DFT results

We ran PBE0-D3(BJ)/SMD//B3LYP-D4 on the aqueous-phase H$_{3}$O⁺-promoted hydrolysis of the Si–O linkage in Si(OH)F$_{2}$-OH (3 added explicit waters, c(etchant) = 1 mol/L, along the associative path) (remark: this method missed its lab check; probably too high, as the hydronium must stay beside the bond) and found that its Gibbs energy of the reactant complex relative to the separated reactants (25 °C) is 22.6 kJ/mol, its Gibbs energy of the first transition state relative to the separated reactants (Si-O forms, 25 °C) is 60.1 kJ/mol, its Gibbs energy of the first intermediate relative to the separated reactants (adduct, 25 °C) is 50.0 kJ/mol, its Gibbs energy of the second intermediate relative to the separated reactants (adduct, 25 °C) is 54.6 kJ/mol, its Gibbs energy of the third intermediate relative to the separated reactants (adduct, 25 °C) is 51.0 kJ/mol and its Gibbs energy of the fourth transition state relative to the separated reactants (Si-O breaks, 25 °C) is 61.5 kJ/mol.

We ran ωB97M-V//ωB97X-D3(BJ) on gaseous GeH (name: germylidyne radical) and found that its Ge 4p share of the extra electron's orbital in the relaxed anion is 100 % and its root-mean-square radius of the extra electron's orbital in the relaxed anion is 2.0 Å.